With r²SCAN ΔSCF on r²SCAN+rVV10 geometries, we obtain for a surface O atom (bonded to 3 In; 0.8 Å below the surface's top heavy atom; one of 9 alike) of hydroxylated bixbyite In2O3(111), with 3.4 bridging OH per nm² an O 1s BE (vs. E_vac, one-point calibration to experiment) of 533.67 eV, an O 1s BE shift from the substrate signal of -0.20 eV, an initial-state component of the O 1s binding energy shift with respect to the substrate line of -0.15 eV and a final-state contribution to the O 1s core-level shift relative to the substrate peak of -0.05 eV.
With ωB97M-V/SMD//B3LYP-D4 with 12 explicit outer waters, we obtain for [In(NH3)(OH)(H2O)4]²⁺(aq) (octahedral, S = 0) a total IAO charge on the outer water molecules of 0.49 e.
Calculations on the gas-phase reaction B(NMe2)(OH)2 → B(NMe2)(OH) + OH with a collision-limit estimate on r²SCAN-D4//PBE0-D3(BJ) (remark: not checked against measurements) yield a log10 of the upper-bound first-order rate constant (s⁻¹) in the high-pressure limit at 200 °C of -44.5, a log10 of the upper-bound first-order rate constant (s⁻¹) in the high-pressure limit at 300 °C of -33.4 and a log10 of the upper-bound first-order rate constant (s⁻¹) in the high-pressure limit at 400 °C of -25.7.
Calculations on the reaction O-[C4H12NSi]* + Hf(NMe2)4 → O-Hf(NMe2)3* + [C4H12NSi]NMe2 (Hf(NMe2)4 = tetrakis(dimethylamido)hafnium) at a full inhibitor layer of bis(dimethylamino)dimethylsilane (bound by SiMe2(NMe2)2 + H* → SiC4H12N* + C2H7N; 1.4 per nm²) on Cu2O(100) surface bearing 5.6 bridging OH groups per nm², representing the native oxide of copper (1.43 nm² of surface per supercell) with HSE06-D3(BJ)//r²SCAN+rVV10 (remark: not checked against measurements; a higher saddle may lie on the way; an unconfirmed saddle; other bonds change too) yield a transition-state energy relative to the separated reactants of 0.89 eV and a barrier height measured from the adsorbed state of 1.90 eV.
With optB88-vdW//r²SCAN+rVV10, we obtain for HfCl4 adsorbed on a full inhibitor layer of ethanethiol (bound by EtSH → C2H5S* + ½ H2; 6.1 per nm²) on bare tungsten(110) (1.48 nm² of surface per supercell) (remark: not checked against measurements) an E_ads of the molecule (negative = bound) of -0.40 eV.
With LAK on r²SCAN geometries, we obtain for an O atom (bonded to 1 In and 3 Zn; 3.24 Å from the defect) at an O vacancy holding one H (charge +1; as H on metal; the missing O was bonded to 1 Ga and 2 Zn; nearest metals Ga at 1.8 Å, Zn at 2.0 Å, Zn at 2.3 Å, Zn at 2.9 Å and Zn at 3.2 Å) in a-In–Ga–Zn–O with cation ratio In:Ga:Zn = 5:1:3 (remark: such values missed their lab check; a learned potential made the glass; the sign means little, as η is near 1) a C_Q(¹⁷O) of -4.10 MHz.
Calculations on the reaction Si-CH3 + H2 → Si-H + CH4 of one molecule with one Si-CH3 bond in porous organosilicate glass (SiCOH) with two methyl groups to three Si (modelled as Si27C18O45H54) (at one 1.83 Å bond picked for a low product, with the attacked Si bonded to 3 O and 1 C, and the leaving C to 3 H and 1 Si at angles of 110°, 110° and 111° to the bond) with r²SCAN on r²SCAN+rVV10 geometries (remark: not checked against measurements; the glass is a bond-switching model) yield a reactant complex energy with respect to the isolated molecule and the empty glass of 0.34 eV.
With r2SCAN, we obtain for P on Ga's site in ZnInGaO4 (R3m) (ordered model, charge +2) a separation between the phosphorus atom and each of its 3 nearest oxygen atoms of 1.60 angstrom, a spring constant along the P–O axis for each of the 3 nearest O atoms of 17.5 eV/Å², a 4th shortest P–O interatomic distance of 1.73 angstrom, a spring constant along the line from phosphorus to the 4th closest oxygen atom of 2.3 eV/Å², a 5th shortest P–O interatomic distance of 1.83 angstrom and a spring constant along the line from phosphorus to the 5th closest oxygen atom of -1.9 eV/Å².
Calculations on defect complex V_O + 2 F near the heterointerface of an amorphous HfO2 film on amorphous InGaZnO4 (6.3 Å deep in a-InGaZnO4, measured from interface 1) with HSE06 (remark: one site in one model) yield a spin-only total magnetic moment of the supercell, charge state 0 of 0.00 Bohr magnetons.
Calculations on the strontium–zirconium neutral-atom pair in isolation (energies in the center-of-mass system, classical scattering by the repulsive branch of the lowest state identified) with scalar-relativistic r²SCAN (remark: not checked against measurements) yield a momentum-transport cross section for collisions at 100 eV of 5.02 Å², a momentum-transport cross section for collisions at 300 eV of 3.12 Å², a momentum-transport cross section for collisions at 1000 eV of 1.64 Å² and a momentum-transport cross section for collisions at 3000 eV of 0.849 Å².
Calculations on gaseous TeCl(NMe2) (name: chloro(dimethylamido)tellurium) with ωB97X-D3(BJ) yield a ZPVE of 2.287 eV.
With optB88-vdW//rev-vdW-DF2, we obtain for the bond scission of adsorbed CH3CH2CH2C that gives CH3CH2CHC* and H* on ruthenium (0001) (remark: not checked against measurements) a reaction energy E_rxn, non-interacting separate adsorbates of -0.17 eV.
Calculations on F at a vacancy trap on the Si sublattice of orthorhombic NiSi (Pnma) (F in 3-fold Ni coordination) with r2SCAN yield a Bader charge on F of -0.74 e and a fluorine atomic volume V from Bader partitioning of 9.9 Å3.
With LC-ωPBE-D3(BJ)/SMD//B3LYP-D4 with no outer waters, we obtain for the displacement of H2O from neutral [SbF3(H2O)2] by F⁻ in water to give the [SbF4(H2O)]⁻ anion (remark: the same calculation in ωB97M-V/SMD missed its lab check; the method's mean absolute error on like measurements is 8.8 log units) a decadic logarithm of the complexation constant at 25 °C of 12.9.
Calculations on NH2 adsorbed on bare Mo(110) (coverage 0.89 per nm², intact) with vdW-DF2 (remark: the same calculation in r2SCAN+rVV10 missed its lab check) yield an adsorption energy, defined as E(adsorbate/surface) − E(surface) − E(free adsorbate) of -3.34 eV.
With r²SCAN ΔSCF, we obtain for a Si_B center in hexagonal BN (at the measured lattice, charge +1, atom: N with 2 B at 1.44 Å and 1 Si at 1.66 Å, 1.7 Å from the defect) (remark: such values missed their lab check) a ΔEB(N 1s) relative to the perfect crystal of 0.85 eV, an initial-state component of the nitrogen 1s XPS chemical shift, referenced to the defect-free host of 0.87 eV and a screening contribution to the N 1s binding-energy shift with respect to the pristine crystal of -0.02 eV.
With HSE06, we obtain for interstitial Zn in wurtzite AlN (P63mc) (charge +2) a d(Zn–N) to the closest N atom of 1.89 angstrom, a radial force constant of the shortest Zn–N pair of 12.8 eV/Å², a zinc–nitrogen separation for the 2nd to 3rd closest neighbouring nitrogen atoms of 2.19 angstrom, a Zn–N stretching force constant for the 2nd to 3rd nearest N atoms of 1.0 eV/Å², an interatomic distance r between Zn and its 4th–5th closest N atoms of 2.24 angstrom and a bond-stretching force constant k between Zn and its 4th through 5th closest N atoms of 0.4 eV/Å².
With HSE06, we obtain for a C_i center in monoclinic HfO2 (P21/c) (net magnetization 1 μB (q = +3), 0 μB (q = +2), metastable geometry for q = +3) (remark: one charge is never the lowest (negative U); such barriers missed their lab check, and real ones can be far lower) a classical activation energy for electron capture at charge +3, from the CC diagram of 1.63 eV and an electron capture barrier from Marcus theory (initial charge state +3) of 2.13 eV.
With rev-vdW-DF2, we obtain for the band of the rock of CH3 bonded to N (the 4th highest in wavenumber of 5 such; 4 modes per cell) at the reacting site after the step O-H* + SiMe2(NMe2)2 → O-SiMe(NMe2)2* + CH4 on hydroxylated α-cristobalite SiO2(101) (single silanols, 4.9 OH/nm²) (computational cell 1.6 nm² in area) (remark: such values missed their lab check in r2SCAN+rVV10; the product may have lower forms) an intensity-weighted band centre (harmonic) of 1072 cm^-1.
With r²SCAN+rVV10 on rescaled PBEsol geometries, we obtain for the (221) surface of CoSi2 (fluorite structure, unreconstructed, terrace ending in a whole Si-Co-Si layer, vicinal to (111), third lowest-energy edge termination in PBEsol at midway chemical potentials, whose least coordinated atom is Co with 4 neighbours, with 1 fewer Si atom per period than the crystal and its terraces would have) (remark: not checked against measurements; run without spin, though a magnetic state lies lower) a work function Φ of 4.8 eV.
Calculations on gaseous TaCl(NMe2)4 with PBE0-D3(BJ) yield a Ta-Cl internuclear separation (center-ligand) of 2.459 angstrom, a shortest Ta–N bond distance between the central atom and a ligand of 1.959 angstrom, an upper end of the range of central Ta to ligand N distances of 2.019 angstrom, an IAO atomic charge at the Ta centre of 1.50 e and an atoms-in-molecules (AIM) charge of the central Ta atom of 2.67 e.
With r2SCAN, we obtain for one boron atom captured by a single vacancy in hexagonal Ti (P63/mmc) (remark: not checked against measurements) a common logarithm of the vacancy content per matrix atom that puts half of the B in B–vacancy complexes at 100 °C of -16.0, a common logarithm of the vacancy content per matrix atom that puts half of the B in B–vacancy complexes at 400 °C of -9.4 and a common logarithm of the vacancy content per matrix atom that puts half of the B in B–vacancy complexes at 800 °C of -6.4.
Calculations on an O atom (bonded to 3 Ga at 1.88 to 1.92 Å) in amorphous Ga-Zn oxide (Ga:Zn = 5:1) (defect-free, quenched sample 2) with r²SCAN with semicore states (remark: such values missed their lab check; a learned potential made the glass) yield a C_Q(¹⁷O) of 5.16 MHz.
Calculations on the Vac_S-N_S associate in 2H-MoS2 (2H polytype, at the measured lattice, charge +1, atom: N with 3 Mo at 1.93 Å, part of the defect) with PBEsol ΔSCF on r²SCAN geometries (remark: such values missed their lab check) yield a N 1s core-level shift with respect to N_S in the -1 charge state of 2.05 eV.
With DD-r²SCAN, we obtain for In on Zr's site in monoclinic ZrO2 (P21/c) (net spin 1 μB at charge 0 and 0 μB at charge -1) (remark: the same atoms are lower as another defect; the host also self-traps holes; such values missed their lab check) an optical ionization energy (vertical) for hole detrapping from charge 0 of 2.48 eV.
Calculations on the dissociative (e,2e) reaction of gas-phase NiCl2(NH3) leading to neutral NiCl(NH3) and the Cl⁺ ion with PBE0-D3(BJ)//ωB97X-D3(BJ) (remark: not checked against measurements) yield a thermodynamic threshold energy at 0 K of 16.32 eV.
With PBEsol on rescaled r²SCAN geometries, we obtain for the B-B pair (interstitial B) in Cu (Fm-3m) (108-site supercell, 1.75 Å apart, sharing 2 host neighbours, each B beside 6 Cu) (remark: not checked against measurements; the lone B has another site of nearly the same energy; the interaction reaches far, so further shells and periodic images may matter) a binding energy Eb (positive values indicate an attractive interaction) of 0.365 eV.
Calculations on an O atom (bonded to 3 In and 1 Zn; 3.89 Å from the defect) at interstitial H (charge -1; as a hydroxyl; nearest metals In at 2.5 Å, Zn at 2.6 Å, In at 2.7 Å, In at 2.9 Å and In at 2.9 Å) in amorphous indium zinc oxide with an atomic In:Zn ratio of 2:1 with HSE06 on r²SCAN geometries (remark: such values missed their lab check; a learned potential made the glass; it may ionize in a larger cell; metals trap two of the electrons, and in HSE06 such forms are almost never as stable as charge +1; includes a lasting rearrangement of the glass) yield a C_Q(¹⁷O) of 3.45 MHz.
Calculations on a free-standing (110) film of 4 cation layers cut from rutile (P42/mnm) SnO2 (2×1 cell, with 1 NH3 taken up on each face per 43 Å² cell) with one-shot HSE06 on r²SCAN+rVV10 orbitals and geometries (remark: not checked against measurements; sensitive to the arrangement of H; the k-mesh can miss a band edge) yield a VBM depth below the mean vacuum level of the two faces of 6.86 eV.
Calculations on W-doped SnO2 (P42/mnm, 6.25% of Sn sites substituted, 1.7×10²¹ cm⁻³) (periodic neutral impurities, r2SCAN lattice of the undoped host, spin-orbit coupling neglected) with LAK on r²SCAN geometries (remark: not checked against measurements; dopant states pin the Fermi level, so the carrier count is an estimate) yield a mean energy of the lowest majority-spin W d level in the conduction band (above the valence band edge) of 3.16 eV, a bottom of the lowest majority-spin W d level in the conduction band (above the valence band edge) of 3.10 eV, a top of the lowest majority-spin W d level in the conduction band (above the valence band edge) of 3.22 eV, a fractional occupation of the lowest-energy majority-spin W d level in the CB of 71 % and a share on W of the lowest majority-spin W d level in the conduction band of 69 %.
With ωB97M(2)//PBE0-D3(BJ), we obtain for the gas-phase reaction BH3 + HF → BH2F + H2 a ΔrH(298 K) of -135.4 kJ/mol.
Calculations on the intermediate in the aqueous oxidation of the Si-C bond of SiF3-CH3 (a cluster model of a low-k organosilicate) by peracetic acid (3 further explicit waters, etchant at 1 mol/L, multistep oxidation; at this point: adduct) with ωB97M-V/SMD//B3LYP-D4 yield a Si(central)–C(leaving) Wiberg index of 0.74, a partial charge on the central Si from IAO population analysis of 1.84 e and an IAO partial charge of the leaving carbon atom of -0.92 e.